Computed values

WS3 (space group P4/nmm) | PBEsol (remark: doubtful: it includes the strain energy of another functional's geometry) | energy relative to the P6/mmm structure 12.94 meV/atom
AlInS3 (space group No. 8), -1% axial strain in the [010] direction | PBE+D3(BJ) | static permittivity 21.4
MgNd (space group P4/mmm) | PBEsol | lattice constant a 3.829 Å | lattice constant c 3.918 Å | density 4.872 g/cm³ | mean distance to the nearest neighbour 3.342 Å | shortest distance from Mg to its first shell of neighbours 3.342 Å | longest distance from Mg to its first shell of neighbours 3.342 Å
Mo2NbS8W (space group No. 156), (0001) biaxial strain, ε_∥ = +2.25%, ε_⊥ = 0 | GFN1-xTB (tight binding) | energy relative to the unstrained cell 10.41 meV/atom | mean in-plane stress, positive in tension 4.040 GPa
S5SeW3, 2D sheet, +2.25% uniaxial strain along the shortest lattice vector, other dimensions fixed | PBEsol (remark: doubtful) | ionization energy 5.54 eV
ordered Sn0.5Ge0.5O2 (space group No. 164) | rVV10 | lattice constant a 3.114 Å | lattice constant c 8.991 Å | density 5.617 g/cm³ | mean distance to the nearest neighbour 2.060 Å | shortest distance from Sn to its first shell of neighbours 2.098 Å | longest distance from Sn to its first shell of neighbours 2.098 Å
molybdenum ditelluride, 2D sheet, uniaxial strain ε_yy = +1.6%, y in-plane and ⊥ shortest lattice vector | PBEsol | lowest optical phonon at the zone centre (negative if imaginary) 117.3 cm⁻¹
ordered WS0.25Se1.75 (space group No. 156) | vdW-DF-C09 | hole mass (harmonic mean over directions) 0.895 m_e
Cu2MgO4 (space group No. 88), under 6 GPa | PBE | mean electron mass 2.03 m_e
BiFeV (space group No. 216) | PBEsol | hole mass (harmonic mean over directions) 1.079 m_e | shear modulus (Hill average) 33.56 GPa | Young's modulus (Hill average) 93.97 GPa | elastic constant C11 266.1 GPa | elastic constant C12 102.0 GPa
GeSi2N4 (space group Pm), +2% uniaxial strain along [010] | GFN1-xTB (tight binding) | volume 11.9 Å³/atom
zinc-blende GaN (space group F-43m) | PBE | mean electronic relative permittivity 5.915; vs lab value: electronic permittivity = 5.35 (zinc blende, single crystal, 300 K)
AsBGaN (space group No. 187) | PET-OMat-S+D3(BJ) (machine-learned potential) (remark: without LO-TO splitting) | top optical phonon 900 cm-1
Zr5AgSb3 (space group P63/mcm) | PET-OMat-S (machine-learned potential) | volume 21.6 Å³/atom
MnZnO2 (space group P3m1), +1.5% biaxial strain in the (0001) plane | PBE | density of states within about 0.2 eV of the Fermi level 0.099 states/eV per atom | spin polarisation near the Fermi level 78.46 % | largest spin moment on one atom 4.511 μB
cubic perovskite cesium magnesium fluoride, biaxial ε_∥ = +2.4%, (001) plane | PBEsol | density 4.764 g/cm³ | mean distance to the nearest neighbour 2.264 Å | shortest distance from Cs to its first shell of neighbours 2.957 Å | longest distance from Cs to its first shell of neighbours 3.022 Å | strain normal to the (001) plane -2.067 %